When titanium in an interstitial position (Ti_i) in 4H-silicon carbide (4H polytype, charge +1, spin 3/2, about C3v symmetry, nucleus: Si with 4 C at 1.86 to 1.97 Å and 1 Ti at 2.47 Å, 2.47 Å from the atom with the most spin, mean of 3 alike) is calculated with PBEsol on HSE06 geometries, the Voronoi spin population of the atom is 0.080 electrons. We ran DD-PBE0 on HSE06 geometries on the aluminum–vacancy pair (V_Si–Al_Si) in silicon (charge -1, spin 1, about D3d symmetry, nucleus: Si with 3 Si at 2.35 to 2.41 Å and 1 Al at 2.76 Å, with the most spin, mean of 6 alike) (remark: the ground state is unsure) and found that its Voronoi spin population of the atom is 0.164 electrons.